First-principles data

Task: estimate the r2SCAN meta-GGA result for CsLa2CuSe4 (Cmcm).
Answer: formation energy -1.84 eV atom⁻¹

Q: What does r2SCAN meta-GGA give for tetragonal CuGa₄Mn (P4₂/mmc, tetragonal)?
A: The formation energy is -0.12 eV atom⁻¹.